When rhombohedral Sb (R-3m) (+1% biaxial strain in the (0001) plane) is calculated with PBEsol, the Drude plasma frequency for light polarized in the basal plane is 3.029 eV, the c-axis Drude plasma frequency is 2.015 eV, the ΔE vs. the undeformed cell is 1.885 meV per atom and the mean biaxial stress (tension positive) is 0.987 GPa.
We ran PBEsol on Ge2 V1 Zr1 (P4/mmm) and found that its Drude plasma frequency for light polarized in the basal plane is 2.997 eV, its c-axis Drude plasma frequency is 3.376 eV, its ⟨ρλ⟩ (orientational average) is 15.61 10⁻¹⁶ Ω m², its in-plane ρ_0 × λ (⊥ c) is 16.97 10⁻¹⁶ Ω m², its ρ_0λ along c is 13.46 10⁻¹⁶ Ω m² and its ν_VRH is 0.368.